Calculated properties

At the r2SCAN+rVV10 level, Sc₃YLa₃Se₈ (R-3m) shows an absorption of a small sphere in water (400 to 700 nm) of 11 μm²/μm³ and an absorption of a small sphere in water (700 to 1350 nm) of 29 μm²/μm³.